Relaxed structures from a DFT study of these cases:
- the reaction La* + F* + NH3(g) → La(NH2)* + HF(g) at a top La atom (originally bonded to 9 F) on LaF3(0001)
- the reaction La(NH2)* + 2 F* → La vacancy + LaF2(NH2)(g) at a top La atom (originally bonded to 9 F) on LaF3(0001)
- the reaction La* + 3 F* → La vacancy + LaF3(g) at a top La atom (originally bonded to 9 F) on LaF3(0001)
- the reaction La* + 3 F* + NH3(g) → La vacancy + LaF2(NH2)(g) + HF(g) at a top La atom (originally bonded to 9 F) on LaF3(0001)
- the etch reaction LaF3(s) + NH3(g) → LaF2(NH2)(g) + HF(g) of bulk LaF3 (P-3c1)
- a top La atom (originally bonded to 9 F) carrying 1 NH2 (the surface has 1 F fewer) on LaF3(0001)

They can include metastable forms and reference structures, such as a clean host or a free molecule. Learned potentials proposed many of the starting structures, and made any amorphous part.

A slab (80 F, 2 H, 27 La and 1 N atoms), relaxed in r2SCAN+rVV10 with the first 24 atoms held:
110
Lattice="12.3864 0 0 6.1932 10.727 0 0 0 30" pbc="T T F"
F 9.851 0.834 6.003
F 6.738 0.966 6.004
F 1.99 1.778 6.003
F 3.66 4.408 6.004
F 12.938 4.535 6
F 8.18 5.353 6.004
F 9.845 7.982 6
F 6.738 8.114 6.003
F 14.376 8.937 6
F 10.323 3.577 6.57
F 16.513 7.152 6.57
F 10.322 10.725 6.57
F 0 0 7.025
F 6.193 3.575 7.03
F 12.386 7.151 7.018
La 8.314 2.275 7.205
La 4.007 2.389 7.205
La 12.455 2.486 7.204
La 14.505 5.848 7.205
La 10.198 5.968 7.205
La 6.259 6.062 7.205
La 8.312 9.424 7.204
La 16.392 9.543 7.204
La 12.455 9.638 7.205
F 8.258 0 8.019
F 2.065 3.576 8.018
F 8.256 7.149 8.02
F 2.28 0.906 8.41
F 5.834 1.142 8.425
F 10.462 1.524 8.41
F 8.481 4.481 8.413
F 12.029 4.721 8.41
F 4.264 5.105 8.413
F 14.668 8.057 8.409
F 5.836 8.297 8.408
F 10.461 8.671 8.407
F 8.088 2.155 9.602
F 12.665 2.357 9.605
F 4.01 2.647 9.606
F 14.277 5.739 9.608
F 6.472 5.927 9.603
F 10.218 6.216 9.608
F 8.095 9.308 9.603
F 12.663 9.491 9.608
F 16.402 9.791 9.603
F 4.131 0.004 10.348
F 10.317 3.572 10.363
F 4.13 7.151 10.356
La 2.112 1.208 10.837
La 10.292 1.219 10.832
La 12.37 4.724 10.84
La 4.097 4.8 10.84
La 8.298 4.783 10.836
La 6.184 8.301 10.834
La 10.295 8.382 10.838
La 14.495 8.353 10.839
La 6.181 1.15 10.858
F 0.002 0 10.952
F 6.191 3.576 10.962
F 12.387 7.153 10.99
F 14.451 3.58 11.285
F 8.261 7.152 11.276
F 14.448 10.725 11.281
F 8.445 2.57 12.046
F 4.203 2.087 12.057
F 12.106 2.461 12.057
F 10.381 5.671 12.061
F 5.919 6.042 12.053
F 14.672 6.161 12.062
F 16.585 9.256 12.055
F 12.095 9.648 12.061
F 8.475 9.739 12.056
F 6.49 8.405 13.248
F 10.214 0.904 13.255
F 6.451 1.272 13.35
F 1.851 1.418 13.257
F 4.073 4.487 13.271
F 12.688 4.845 13.262
F 8.035 4.952 13.266
F 10.245 8.044 13.258
F 14.247 8.57 13.263
F 10.339 3.581 13.645
F 16.511 7.156 13.666
F 10.304 10.715 13.705
La 8.399 2.441 14.436
La 4.094 2.261 14.482
La 12.309 2.462 14.465
La 10.304 5.845 14.469
La 6.089 6.027 14.459
La 14.566 6 14.468
La 16.472 9.421 14.461
La 8.347 9.556 14.461
La 12.283 9.596 14.488
F 6.207 3.56 14.848
F 12.387 7.136 14.825
F 18.556 10.723 14.766
F 8.247 0.025 15.003
F 14.447 3.586 15
F 8.239 7.126 14.968
F 2.497 0.844 15.683
F 10.364 1.803 15.67
F 8.797 4.431 15.683
F 11.846 4.486 15.676
F 4.153 5.386 15.69
F 14.947 8.02 15.682
F 5.654 8.076 15.662
F 10.299 8.889 15.688
N 5.48 0.807 16.023
H 6.197 1.219 16.617
H 4.808 0.411 16.681

A slab (80 F, 2 H, 27 La and 1 N atoms), relaxed in r2SCAN+rVV10 with the first 24 atoms held:
110
Lattice="12.3864 0 0 6.1932 10.727 0 0 0 30" pbc="T T F"
F 9.851 0.834 6.003
F 6.738 0.966 6.004
F 1.99 1.778 6.003
F 3.66 4.408 6.004
F 12.938 4.535 6
F 8.18 5.353 6.004
F 9.845 7.982 6
F 6.738 8.114 6.003
F 14.376 8.937 6
F 10.323 3.577 6.57
F 16.513 7.152 6.57
F 10.322 10.725 6.57
F 0 0 7.025
F 6.193 3.575 7.03
F 12.386 7.151 7.018
La 8.314 2.275 7.205
La 4.007 2.389 7.205
La 12.455 2.486 7.204
La 14.505 5.848 7.205
La 10.198 5.968 7.205
La 6.259 6.062 7.205
La 8.312 9.424 7.204
La 16.392 9.543 7.204
La 12.455 9.638 7.205
F 8.256 0.007 8.005
F 2.072 3.574 8.005
F 8.252 7.143 8.007
F 2.272 0.898 8.421
F 5.829 1.154 8.425
F 10.472 1.521 8.421
F 8.474 4.471 8.417
F 12.038 4.752 8.402
F 4.277 5.105 8.416
F 14.639 8.05 8.4
F 5.832 8.307 8.421
F 10.484 8.648 8.399
F 8.099 2.158 9.615
F 12.683 2.441 9.597
F 4.011 2.636 9.617
F 14.335 5.71 9.611
F 6.465 5.933 9.616
F 10.164 6.181 9.612
F 8.157 9.247 9.594
F 12.662 9.56 9.61
F 16.318 9.765 9.597
F 10.337 3.563 10.42
F 16.516 7.173 10.412
F 10.303 10.719 10.399
F 6.196 10.726 10.653
La 2.09 1.227 10.843
La 10.286 1.192 10.838
La 12.399 4.728 10.823
La 4.098 4.811 10.843
La 8.307 4.774 10.842
F 12.387 7.155 10.764
La 6.21 8.308 10.839
La 10.281 8.356 10.819
La 14.48 8.377 10.821
La 6.17 1.143 10.857
F 6.191 3.575 10.944
F 8.242 0.027 11.264
F 2.094 3.578 11.258
F 8.245 7.126 11.256
F 4.243 2.071 12.085
F 12.141 2.288 12.056
F 8.438 2.619 12.078
F 10.49 5.714 12.088
F 5.883 6.009 12.084
F 14.583 6.23 12.085
F 16.72 9.37 12.056
F 12.077 9.543 12.08
F 8.309 9.794 12.053
F 12.9 4.555 13.176
F 9.899 8.013 13.172
F 14.381 8.881 13.171
F 10.131 0.947 13.296
F 1.936 1.465 13.305
F 3.979 4.478 13.3
F 8.079 5.04 13.301
F 6.499 8.303 13.292
F 6.498 1.213 13.377
F 10.399 3.652 13.686
F 16.416 7.173 13.702
F 10.343 10.625 13.743
F 12.389 7.129 14.189
La 4.119 2.196 14.496
La 8.444 2.487 14.458
La 12.356 2.49 14.456
La 14.495 5.884 14.491
La 10.241 5.965 14.499
La 6.027 6.055 14.476
La 8.355 9.502 14.451
La 16.427 9.45 14.456
La 12.417 9.583 14.51
F 18.563 10.721 14.648
F 6.206 3.571 14.809
F 8.139 7.135 15.134
F 8.298 0.111 15.153
F 2.114 3.489 15.154
F 12.072 4.778 15.562
F 14.585 8.068 15.56
F 10.461 8.542 15.57
F 2.559 0.706 15.725
F 10.451 1.898 15.704
F 8.85 4.438 15.731
F 4.121 5.426 15.73
F 5.518 8.104 15.7
N 5.49 0.75 16.058
H 4.789 0.39 16.707
H 6.221 1.122 16.661

A slab (80 F, 2 H, 27 La and 1 N atoms), relaxed in r2SCAN+rVV10 with the first 24 atoms held:
110
Lattice="12.3864 0 0 6.1932 10.727 0 0 0 30" pbc="T T F"
F 9.851 0.834 6.003
F 6.738 0.966 6.004
F 1.99 1.778 6.003
F 3.66 4.408 6.004
F 12.938 4.535 6
F 8.18 5.353 6.004
F 9.845 7.982 6
F 6.738 8.114 6.003
F 14.376 8.937 6
F 10.323 3.577 6.57
F 16.513 7.152 6.57
F 10.322 10.725 6.57
F 0 0 7.025
F 6.193 3.575 7.03
F 12.386 7.151 7.018
La 8.314 2.275 7.205
La 4.007 2.389 7.205
La 12.455 2.486 7.204
La 14.505 5.848 7.205
La 10.198 5.968 7.205
La 6.259 6.062 7.205
La 8.312 9.424 7.204
La 16.392 9.543 7.204
La 12.455 9.638 7.205
F 14.443 3.569 8.004
F 8.255 7.161 8.006
F 14.462 10.725 8
F 2.275 0.891 8.412
F 5.846 1.18 8.419
F 10.473 1.524 8.42
F 8.447 4.468 8.406
F 12.022 4.728 8.425
F 4.287 5.078 8.399
F 14.663 8.049 8.412
F 5.83 8.315 8.416
F 10.471 8.667 8.421
F 8.156 2.112 9.614
F 12.653 2.347 9.624
F 3.944 2.606 9.605
F 14.345 5.673 9.589
F 6.471 5.997 9.6
F 10.119 6.184 9.596
F 8.098 9.325 9.632
F 12.7 9.594 9.588
F 16.396 9.784 9.628
F 10.307 3.599 10.436
F 16.495 7.132 10.392
F 10.358 10.717 10.405
F 12.385 7.155 10.642
F 6.181 3.577 10.686
La 2.123 1.189 10.847
La 12.397 4.732 10.847
La 4.079 4.768 10.81
La 8.268 4.796 10.824
La 6.162 8.291 10.846
La 10.279 8.343 10.83
La 14.479 8.367 10.818
La 6.218 1.162 10.85
La 10.284 1.235 10.858
F 6.194 10.719 10.995
F 8.244 7.186 11.245
F 14.424 3.544 11.255
F 14.473 10.716 11.303
F 14.478 6.206 12.035
F 12.152 9.451 12.025
F 4.289 2.13 12.075
F 12.05 2.455 12.095
F 8.32 2.628 12.084
F 10.537 5.822 12.056
F 5.9 5.95 12.063
F 16.607 9.203 12.096
F 8.541 9.783 12.113
F 3.66 4.456 13.149
F 8.216 5.373 13.151
F 10.168 0.865 13.297
F 6.616 0.96 13.277
F 1.854 1.447 13.298
F 12.659 4.75 13.321
F 10.25 8.131 13.341
F 6.556 8.373 13.292
F 14.308 8.533 13.292
F 10.187 3.593 13.71
F 4.176 7.053 13.709
F 4.245 0.116 13.817
F 6.189 3.656 13.93
La 14.577 5.933 14.436
La 12.343 9.512 14.386
La 8.22 2.304 14.542
La 4.059 2.459 14.504
La 12.194 2.469 14.485
La 10.241 5.85 14.454
La 6.272 6.039 14.478
La 16.505 9.346 14.489
La 8.44 9.671 14.504
F 12.39 7.099 14.724
F 6.188 10.717 14.811
F 14.321 3.597 15.136
F 8.348 7.285 15.133
F 14.428 10.571 15.124
F 8.274 4.552 15.54
F 4.345 4.965 15.533
F 2.615 0.903 15.741
F 10.286 1.799 15.72
F 11.642 4.475 15.737
F 15.006 7.864 15.711
F 5.629 8.014 15.722
F 10.501 9.106 15.764
N 6.053 1.876 15.994
H 6.09 2.725 16.567
H 5.981 1.148 16.706

A slab (80 F, 2 H, 27 La and 1 N atoms), relaxed in r2SCAN+rVV10 with the first 24 atoms held:
110
Lattice="12.3864 0 0 6.1932 10.727 0 0 0 30" pbc="T T F"
F 9.851 0.834 6.003
F 6.738 0.966 6.004
F 1.99 1.778 6.003
F 3.66 4.408 6.004
F 12.938 4.535 6
F 8.18 5.353 6.004
F 9.845 7.982 6
F 6.738 8.114 6.003
F 14.376 8.937 6
F 10.323 3.577 6.57
F 16.513 7.152 6.57
F 10.322 10.725 6.57
F 0 0 7.025
F 6.193 3.575 7.03
F 12.386 7.151 7.018
La 8.314 2.275 7.205
La 4.007 2.389 7.205
La 12.455 2.486 7.204
La 14.505 5.848 7.205
La 10.198 5.968 7.205
La 6.259 6.062 7.205
La 8.312 9.424 7.204
La 16.392 9.543 7.204
La 12.455 9.638 7.205
F 8.262 0.005 8.001
F 2.069 3.57 8.008
F 8.25 7.151 8.007
F 2.272 0.9 8.418
F 5.839 1.176 8.426
F 10.469 1.527 8.431
F 8.452 4.464 8.416
F 12.033 4.747 8.402
F 4.287 5.081 8.401
F 14.64 8.054 8.382
F 5.832 8.313 8.419
F 10.484 8.641 8.403
F 8.13 2.142 9.635
F 12.657 2.415 9.607
F 3.988 2.606 9.639
F 14.363 5.7 9.588
F 6.455 5.96 9.621
F 10.125 6.153 9.606
F 8.141 9.284 9.6
F 12.676 9.604 9.599
F 16.338 9.769 9.604
F 16.507 7.168 10.39
F 10.332 10.7 10.413
F 10.323 3.584 10.475
F 12.39 7.155 10.561
La 2.106 1.217 10.836
F 6.17 3.574 10.826
La 12.401 4.744 10.815
La 4.087 4.807 10.819
La 8.28 4.779 10.849
La 6.193 8.305 10.834
La 10.284 8.326 10.813
La 14.469 8.369 10.776
F 6.195 10.725 10.754
La 6.191 1.149 10.877
La 10.272 1.206 10.863
F 2.066 3.554 11.193
F 8.239 7.17 11.214
F 8.258 0.004 11.269
F 14.511 6.243 12.044
F 12.078 2.298 12.088
F 8.373 2.653 12.127
F 10.582 5.83 12.084
F 5.843 6.007 12.106
F 16.719 9.32 12.068
F 12.107 9.424 12.066
F 8.393 9.82 12.07
F 4.266 1.974 12.157
F 14.455 8.797 13.146
F 3.636 4.378 13.157
F 12.88 4.478 13.168
F 8.206 5.447 13.169
F 9.961 8.156 13.243
F 6.635 0.943 13.336
F 6.483 8.373 13.339
F 10.138 0.923 13.364
F 1.894 1.386 13.355
F 10.246 3.721 13.812
F 16.443 7.038 13.81
F 6.189 3.666 13.911
F 12.437 7.046 13.892
F 10.534 10.684 14.133
La 14.474 5.786 14.44
La 12.53 9.382 14.423
La 8.359 9.684 14.443
La 12.206 2.5 14.472
La 6.221 6.036 14.508
La 10.217 6.056 14.494
La 16.477 9.36 14.452
La 4.113 2.393 14.556
La 8.244 2.374 14.568
F 12.336 0.003 14.786
F 14.365 3.467 15.211
F 8.217 7.373 15.203
F 14.503 10.64 15.213
F 12.014 4.855 15.547
F 14.471 7.932 15.534
F 8.226 4.635 15.561
F 4.331 4.904 15.554
F 10.844 8.279 15.661
F 2.618 0.783 15.812
F 10.338 1.993 15.794
F 5.46 8.005 15.776
N 6.12 1.988 16.063
H 6.122 2.829 16.647
H 6.129 1.241 16.757

A molecule (2 F, 2 H, 1 La and 1 N atoms), relaxed in r2SCAN+rVV10:
6
pbc="F F F"
La -0.935 -0.199 0.483
F -0.725 -1.831 1.817
F -1.825 1.62 1.105
N 0.825 0.075 -0.912
H 1.571 -0.59 -1.093
H 1.09 0.925 -1.4
